Calculated properties

r²SCAN run on amorphous Ga₂O₃, Ga atom (bonded to 4 O at 1.82 to 1.85 Å), sample 6, generated by quenching, no defect introduced (remark: such values missed their lab check; a learned potential made the glass) finished: quadrupole coupling C_Q of ⁷¹Ga = -16.7 MHz, field-gradient asymmetry η = 0.66
HSE06 on r²SCAN geometries run on amorphous In-Zn mixed oxide with a molar In-to-Zn ratio of 5:1, O atom (bonded to 2 In and 1 Zn; 2.89 Å from the defect) at interstitial H (charge -1; as a hydroxyl; nearest metals In at 2.6 Å, In at 2.6 Å, In at 2.7 Å, Zn at 2.9 Å and In at 2.9 Å) (remark: such values missed their lab check; a learned potential made the glass; it may ionize in a larger cell; metals trap two of the electrons, and in HSE06 such forms are almost never as stable as charge +1; includes a lasting rearrangement of the glass; the sign means little, as η is near 1) finished: quadrupole coupling C_Q of ¹⁷O = -4.19 MHz
HSE06 on r²SCAN+rVV10 geometries run on rock salt GaN with Be on 12.5% of the cation sites and Si on 12.5% of the cation sites, stress-free, one quasi-random Ga36Be6Si6N48 cell (remark: not checked against measurements) finished: highest filled level relative to the wurtzite phase's (aligned at the anions) = -0.24 eV, lowest empty level relative to the wurtzite phase's (aligned at the anions) = -0.98 eV
RPBE//rev-vdW-DF2 run on reaction SiH3CH3* → CH3* + SiH3* on Si-terminated PtSi(011) (axes b < a < c) precovered with 6.3 Cl per nm², lateral cell area: 1.58 nm² (remark: only an estimate, as no saddle converged; it binds differently on the clean surface) finished: energy of the transition state less that on the clean surface, both relative to the gas = 1.49 eV
r²SCAN+rVV10 run on one H2O molecule on free-standing graphene with a trivacancy (remark: r2SCAN+rVV10 missed its lab check on the few such cases measured; bonds of the sheet break open; one such state, which may not be the lowest) finished: energy relative to the free gas (dissociated and chemisorbed) = -3.59 eV
PBEsol on HSE06 geometries run on monoclinic ZrO2 in P21/c, Pt on Zr's site, charge +2, spin 1, about C1 symmetry, nucleus: Pt with 6 O at 1.93 to 1.98 Å, part of the defect, 1.96 Å from the atom with the most spin (remark: a lower, rearranged state exists) finished: net spin on the atom (in its Voronoi cell) = 0.586 electrons
harmonic transition-state theory on optB88-vdW//rev-vdW-DF2 run on loss of a C atom from CNH₂* to the Pt(111) surface, leaving NH₂* + C* (remark: the same calculation in rev-vdW-DF2 missed its lab check on barriers) finished: log10 of the forward rate constant in s⁻¹ (200 °C) = -9.6, log10 of the forward rate constant in s⁻¹ (300 °C) = -5.7, log10 of the forward rate constant in s⁻¹ (400 °C) = -3.0, log10 of the backward rate constant in s⁻¹ (300 °C, per site at unit coverages) = 2.8
RPBE//r²SCAN+rVV10 run on hydroxylated α-Al₂O₃(0001) slab carrying 15.3 bridging OH groups per square nanometre, reaction O-H* + YCp3 → O-Y(C5H5)2* + CpH (first ligand exchange), lateral cell size 1.37 nm² (remark: r2SCAN+rVV10 missed its lab check on barriers) finished: activation barrier (largest rise from a minimum to a saddle) = 2.16 eV, transition-state energy (relative to the separated reactants) = 2.55 eV, reverse barrier (from the adsorbed products) = 1.79 eV, overall barrier (largest rise from any state to a later one, desorption included) = 2.55 eV
PBEsol ΔSCF on r²SCAN+rVV10 geometries run on Si(100)-(2×1), with one Cl on each dimer atom, C atom (in C4H12O4Ti; bonded to 3 H and O; one of 4 alike) of reacted Ti(OMe)4 (turned into C4H12ClO4Ti (with Cl from the slab, on Si)), coverage 0.85 per nm² (remark: its lab check passed, but had no case like this; other products may be lower) finished: core-level C 1s binding energy (from the vacuum level of the adsorbate-free surface, calibrated to one measured line) = 291.76 eV
r²SCAN+rVV10//rev-vdW-DF2 run on SiH₂CH₃ adsorbed on the Si-terminated Mo₃Si(110) surface precovered with 8.9 Si atoms/nm², lateral cell area: 1.35 nm² (remark: the same calculation in rev-vdW-DF2 missed its lab check on clean surfaces) finished: formation energy (against CH4(g), SiH4(g) and H2(g)) = -0.73 eV, change in adsorption energy from the clean surface (positive if weaker) = 0.46 eV
HISS run on interstitial Si near the interface of SiO2 on Si(001) (model 3), 5.4 Å into the Si from interface 1, bonded to 4 Si at charge +2, bonded to 4 Si at charge -1, Fermi level at the VBM of Si, against Si (remark: one site in one model; the defect moves or rebonds away from this site; not checked against measurements) finished: formation energy (charge 0) = 4.48 eV, formation energy (charge -1) = 5.97 eV
ωB97X-D3(BJ) run on gaseous MoCl5(thf)⁻, triplet, anion of: pentachloro(tetrahydrofuran)molybdenum finished: largest Cl-Mo-O angle = 180 degrees